monoclinic HfO2, As(O) defect, 3-fold Hf-coordinated O site, mean distance 2.08 Å, total magnetic moment 1 μB for q = 0 and 0 μB for q = -1 by HSE06 + one-dimensional multiphonon theory (remark: one charge is never the lowest (negative U); such values missed their lab check badly, and real capture can be far faster) → σ_n(T = 300 K) for direct multiphonon capture of an electron at a defect of charge 0 1.6e-19 cm², σ_n(T = 150 K) for direct multiphonon capture of an electron at a defect of charge 0 3.2e-20 cm², σ_n(T = 450 K) for direct multiphonon capture of an electron at a defect of charge 0 8.1e-19 cm², electron trapping coefficient at room temperature via direct multiphonon emission, trap charge state 0 prior to capture 1.5e-12 cm³/s, activation energy of the electron capture cross-section near 300 K, charge state 0 0.09 eV